{"compound": "2H-AlN", "system": "Be incorporated on the Al sublattice next to Ti incorporated on the Al sublattice (Be_Al–Ti_Al), charge -1, spin 1/2, about Cs symmetry, nucleus: Ti with 5 N at 1.91 to 2.74 Å, part of the defect and with the most spin", "method": "PBEsol on HSE06 geometries", "atomic spin population (Voronoi partitioning) [electrons]": 0.788}
{"compound": "BCl3 on clean tetragonal SrTiO3(001) with an outermost TiO2 layer", "system": "not dissociated, surface concentration 0.83E14 cm-2", "method": "ωB97M-V//r2SCAN+rVV10", "remark": "not checked against measurements; the real surface's reconstruction is left out", "E_ads (negative for stable adsorption) [eV]": -2.74}